Calculated properties

Crystal; Space group; Case; Theory; Remark; Defect formation energy [eV]; experiment
ordered Si0.5Ge0.5O2; Cmmm; Si_Ge^×, under -2.25% of biaxial strain in the (001) plane ({001} on the underlying tetragonal axes), 24-atom cell, from the pure elements; PBEsol+D3(BJ); doubtful: it includes the strain energy of another functional's geometry; -3.0; -
ZrMo2; I41/amd; neutral Mo vacancy, under -0.8% of biaxial strain in the (001) plane, 24-atom cell, Mo-rich; LDA; doubtful: it includes the strain energy of another functional's geometry; 3.5; -
ordered Mg0.5Zn0.5O; P3m1; V_Mg^× (site 3 of 3), 48-atom cell, from the pure elements; LDA; doubtful: it includes the strain energy of another functional's geometry; 8.8; -
Ga2AlAs3; Imm2; Ga_Al^×, 30-atom cell, from the pure elements; PET-OMAD-S (machine-learned potential); -; 0.2; -
TiZrCN; P4/mmm; V_N^×, 32-atom cell, from the pure elements; PBEsol; -; 2.6; -
ordered W0.5Mo0.5Se1.5Te0.5; P3m1; V_W^×, 24-atom cell, from the pure elements; revPBE; doubtful: it includes the strain energy of another functional's geometry; 2.9; -
L12 TaIr3; Pm-3m; C_i^×, 32-atom cell, Ir-rich; PBEsol; doubtful; 2.2; -
MoVS3Se; P3m1; v_V^×, 24-atom cell, from the pure elements; LDA; doubtful: it includes the strain energy of another functional's geometry; 5.6; -
rock-salt ScN; Fm-3m; neutral C interstitial, 54-atom cell, Sc-rich; PBE; -; 4.6; -
ordered W0.75Mo0.25S2; P-6m2; Mo_i^×, 48-atom cell, from the pure elements; optB88-vdW; doubtful: it includes the strain energy of another functional's geometry; 3.4; -
ordered TaAs0.5P0.5; Imm2; V_Ta^× (next to 4 As and 2 P), 36-atom cell, from the pure elements; PBE; doubtful: it includes the strain energy of another functional's geometry; 3.3; -
Cr2S3; R-3; V_Cr^× (site 3 of 3), 30-atom cell, Cr-rich; SCAN; doubtful: it includes the strain energy of another functional's geometry; 5.1; -
chalcopyrite MgSiAs2; -; V_Mg^×, 32-atom cell, from the pure elements; PBEsol; -; 3.1; -
bcc Mo; -; V_Mo^×, 32-atom cell, from the pure elements; PET-OMat-S (machine-learned potential); -; 2.9; Mo (Im-3m): vacancy formation energy 3 eV (positron annihilation)
GaAlNAs; P3m1; neutral N vacancy, 36-atom cell, from the pure elements; PET-MAD-S 1.6 (machine-learned potential); -; 2.1; -
Ga3P2As; I-4m2; V_Ga^× (next to 4 P), 30-atom cell, from the pure elements; PBEsol; -; 4.2; -
GeSi2C2Sn; P3m1; neutral Ge vacancy (site 1 of 2), 48-atom cell, from the pure elements; PW91; doubtful: it includes the strain energy of another functional's geometry; -1.2; -
NbTi3Si4; Pmmm; Nb_Ti^× (next to 8 Si and 4 Ti), 32-atom cell, from the pure elements; r2SCAN; -; 0.3; -
HfSnSe4; P-3m1; H_i^×, 24-atom cell, from the pure elements; PET-MAD-S 1.6+D3(BJ) (machine-learned potential); -; 0.6; -
NbTiS4; P-6m2; Ti_Nb^×, 24-atom cell, from the pure elements; r2SCAN+D3(BJ); -; -0.3; -
β-GaS; -; Ga_S^×, 32-atom cell, S-rich; r2SCAN+rVV10; doubtful: it includes the strain energy of another functional's geometry; 5.6; -
HfO2; Pbca; V_Hf^×, 24-atom cell, O-rich; PBE; doubtful; 6.3; -
BiIn2SbTe6; -; V_In^× (site 2 of 2) in a sheet, 20-atom cell, from the pure elements; PBEsol+D3(BJ); doubtful: it includes the strain energy of another functional's geometry; 1.5; -
YGa2; P6/mmm; V_Ga^×, 24-atom cell, Y-rich; LDA; doubtful: it includes the strain energy of another functional's geometry; 0.9; -
CdHg2Se3; P3m1; V_Hg^× (site 1 of 2), 24-atom cell, from the pure elements; PBE; -; 2.1; -
ordered Sr0.5Ca0.5F2; P4/mmm; V_Sr^×, 48-atom cell, from the pure elements; r2SCAN; -; 15.0; -
Nb2VCN2; I4/mmm; neutral Nb-on-V antisite, 30-atom cell, from the pure elements; PET-OMat-S (machine-learned potential); -; -0.1; -
Ga5AlN6; Cm; neutral Al-on-Ga antisite (site 1 of 5), 24-atom cell, from the pure elements; r2SCAN; doubtful: it includes the strain energy of another functional's geometry; -1.9; -
ordered InSe0.5S0.5; -; V_Se^× in a sheet, 36-atom cell, from the pure elements; r2SCAN; doubtful: it includes the strain energy of another functional's geometry; 2.5; -
galena (PbS); Fm-3m; neutral Pb vacancy, 32-atom cell, S-rich; PBE; doubtful: it includes the strain energy of another functional's geometry; 1.0; -
ordered Na0.5Li0.5YSe2; C2/m; V_Li^×, 32-atom cell, from the pure elements; AM05; doubtful: it includes the strain energy of another functional's geometry; 3.1; -
Na2Te; Fm-3m; neutral Te interstitial, 24-atom cell, Te-rich; r2SCAN; doubtful: it includes the strain energy of another functional's geometry; 1.3; -